At the r2SCAN+rVV10 with HSE06 band edges level, the tetragonal Ca4As2O(001)/cubic SrTiO3(100) interface shows a valence band discontinuity ΔEv (positive if higher in Ca4As2O) of 3.40 eV and a conduction band discontinuity ΔEc (positive if higher in Ca4As2O) of 1.93 eV.
At the r2SCAN+rVV10 with HSE06 band edges level, the orthorhombic BaMgF4(010)/zircon-type CaCrO4(101) interface shows a valence band discontinuity ΔEv (positive if higher in BaMgF4) of -2.06 eV and a conduction band discontinuity ΔEc (positive if higher in BaMgF4) of 3.84 eV.
According to r2SCAN+rVV10 with HSE06 band edges, the trigonal SiO2(01-11)/tetragonal AlInAs2(100) [zincblende (110)] interface has a valence band discontinuity ΔEv (positive if higher in SiO2) of -3.55 eV and a conduction band discontinuity ΔEc (positive if higher in SiO2) of 2.91 eV.
According to r2SCAN+rVV10 with HSE06 band edges, the cubic BaSnO3(100)/tetragonal Ba3In2O6(001) interface has a valence band discontinuity ΔEv (positive if higher in BaSnO3) of -0.826 eV and a conduction band discontinuity ΔEc (positive if higher in BaSnO3) of -0.358 eV.
At the r2SCAN+rVV10 with HSE06 band edges level, the rhombohedral LaSb5O12(10-14)/monoclinic MgWO4(110) interface shows a valence band discontinuity ΔEv (positive if higher in LaSb5O12) of 1.07 eV and a conduction band discontinuity ΔEc (positive if higher in LaSb5O12) of 0.956 eV.
According to r2SCAN+rVV10 with HSE06 band edges, P41212 SiO2(101) on P42/mnm SnO2(101), fit 3 has a valence band discontinuity ΔEv (positive if higher in SiO2) of -0.234 eV and a conduction band discontinuity ΔEc (positive if higher in SiO2) of 4.47 eV.
According to r2SCAN+rVV10 with HSE06 band edges, the rock-salt LiF(100)/trigonal CaZn2P2(0001) interface has a valence band discontinuity ΔEv (positive if higher in LiF) of -5.62 eV and a conduction band discontinuity ΔEc (positive if higher in LiF) of 4.73 eV.
At the r2SCAN+rVV10 with HSE06 band edges level, the half-Heusler YNiSb(110)/tetragonal LaCuOSe(100) interface shows a valence band discontinuity ΔEv (positive if higher in YNiSb) of 1.50 eV and a conduction band discontinuity ΔEc (positive if higher in YNiSb) of -0.727 eV.
At the r2SCAN+rVV10 with HSE06 band edges level, the InSe(0001) [P63/mmc]/hexagonal MoTe2(0001) interface shows a valence band discontinuity ΔEv (positive if higher in InSe) of -0.478 eV and a conduction band discontinuity ΔEc (positive if higher in InSe) of -0.564 eV.
At the r2SCAN+rVV10 with HSE06 band edges level, P63/mmc WS2(0001) on F-43m GaAs(110) shows a valence band discontinuity ΔEv (positive if higher in WS2) of -0.328 eV and a conduction band discontinuity ΔEc (positive if higher in WS2) of -0.130 eV.
According to r2SCAN+rVV10 with HSE06 band edges, the hexagonal WSe2(0001)/trigonal Se(10-10) interface has a valence band discontinuity ΔEv (positive if higher in WSe2) of 0.262 eV and a conduction band discontinuity ΔEc (positive if higher in WSe2) of 0.102 eV.
According to r2SCAN+rVV10 with HSE06 band edges, the cubic BAs(110)/orthorhombic PbZrO3(100) interface has a valence band discontinuity ΔEv (positive if higher in BAs) of 0.629 eV and a conduction band discontinuity ΔEc (positive if higher in BAs) of -1.15 eV.
According to r2SCAN+rVV10 with HSE06 band edges, P21/c ZrO2(11-1) on P2/c YTaO4(11-1) has a valence band discontinuity ΔEv (positive if higher in ZrO2) of 0.289 eV and a conduction band discontinuity ΔEc (positive if higher in ZrO2) of -0.142 eV.
According to r2SCAN+rVV10 with HSE06 band edges, the orthorhombic LaGaO3(100)/cubic Si(110) interface, coincidence cell 2 has a valence band discontinuity ΔEv (positive if higher in LaGaO3) of -4.17 eV and a conduction band discontinuity ΔEc (positive if higher in LaGaO3) of 0.218 eV.
According to r2SCAN+rVV10 with HSE06 band edges, the monoclinic Bi2Se3O10(11-1)/chalcopyrite CuInTe2(110) interface has a valence band discontinuity ΔEv (positive if higher in Bi2Se3O10) of -3.12 eV and a conduction band discontinuity ΔEc (positive if higher in Bi2Se3O10) of 0.737 eV.
At the r2SCAN+rVV10 with HSE06 band edges level, the orthorhombic GeSe(001)/tetragonal CdZnTe2(100) [zincblende (110)] interface shows a valence band discontinuity ΔEv (positive if higher in GeSe) of 0.554 eV and a conduction band discontinuity ΔEc (positive if higher in GeSe) of 0.356 eV.
According to r2SCAN+rVV10 with HSE06 band edges, the orthorhombic SiSe2(100)/rhombohedral AgInO2(11-20) interface has a valence band discontinuity ΔEv (positive if higher in SiSe2) of -0.588 eV and a conduction band discontinuity ΔEc (positive if higher in SiSe2) of 0.451 eV.
According to r2SCAN+rVV10 with HSE06 band edges, the γ-Sr2GeSe4(010)/tetragonal HfO2(100) interface, coincidence cell 2 has a valence band discontinuity ΔEv (positive if higher in Sr2GeSe4) of 1.90 eV and a conduction band discontinuity ΔEc (positive if higher in Sr2GeSe4) of -1.77 eV.
According to r2SCAN+rVV10 with HSE06 band edges, P-4m2 Si3Ge(112) [diamond structure (110)] on I-42d CuGaS2(110) has a valence band discontinuity ΔEv (positive if higher in Si3Ge) of 1.20 eV and a conduction band discontinuity ΔEc (positive if higher in Si3Ge) of -0.157 eV.
At the r2SCAN+rVV10 with HSE06 band edges level, the zinc-blende ZnTe(110)/cubic AlAs(100) interface shows a valence band discontinuity ΔEv (positive if higher in ZnTe) of 0.117 eV and a conduction band discontinuity ΔEc (positive if higher in ZnTe) of 0.171 eV.
At the r2SCAN+rVV10 with HSE06 band edges level, the orthorhombic LaGaO3(110)/tetragonal La2Pd2O5(110) interface shows a valence band discontinuity ΔEv (positive if higher in LaGaO3) of -1.70 eV and a conduction band discontinuity ΔEc (positive if higher in LaGaO3) of 0.944 eV.
According to r2SCAN+rVV10 with HSE06 band edges, the rhombohedral RbErS2(0001)/trigonal MgI2(0001) interface (remark: 4f levels left out) has a valence band discontinuity ΔEv (positive if higher in RbErS2) of 3.76 eV and a conduction band discontinuity ΔEc (positive if higher in RbErS2) of 2.79 eV.
According to r2SCAN+rVV10 with HSE06 band edges, the γ-Li3PO4(101)/cubic BaSnO3(100) interface has a valence band discontinuity ΔEv (positive if higher in Li3PO4) of -0.590 eV and a conduction band discontinuity ΔEc (positive if higher in Li3PO4) of 4.79 eV.
At the r2SCAN+rVV10 with HSE06 band edges level, R-3m KPrS2(10-14) on Fd-3m Ge(110) (remark: 4f levels left out) shows a valence band discontinuity ΔEv (positive if higher in KPrS2) of -2.28 eV and a conduction band discontinuity ΔEc (positive if higher in KPrS2) of 0.126 eV.